Calculated properties

* CdCuO2 [P21/m]: PBE+D3(BJ) atomic volume 13 Å^3/atom
* KSrVO$_{4}$ [Pnma, No. 62], biaxial ε$_{∥}$ = -3%, (100) plane: DFT-PBE (remark: doubtful) conduction-band effective mass 4.47 m_e
* NbWS4, sheet: DFT-PBE vacuum work function 5.9 eV
* ordered Sc$_{0.75}$Al$_{0.25}$N [Pmmm, No. 47], +1.5% biaxial (100) strain at constant perpendicular cell length: DFT-r2SCAN strain-induced change in total energy 7.680 meV atom⁻¹, mean in-plane normal stress in the tension-positive convention 7.855 GPa
* LiMnO$_{2}$ [P$\bar{1}$, No. 2], -4.5% biaxial (001) strain at constant perpendicular cell length: DFT-PBE theoretical band-gap energy 0.8 eV
* LaLuSe$_{3}$ [P2$_{1}$/m, No. 11]: MACE-MPA-0+D3(BJ) (machine-learned potential) (remark: doubtful: it relaxed to a cell whose proportions differ from the given one's by over 8%; without LO-TO splitting) highest optical phonon frequency at Γ 209 cm⁻¹
* half-Heusler LiInSn [F-43m]: DFT-PBE min. optical phonon freq. at Γ (imag. as negative) 139.8 cm⁻¹
* B4SbAs2P [P-42m]: revPBE (remark: doubtful) conduction-band effective mass 0.31 m_e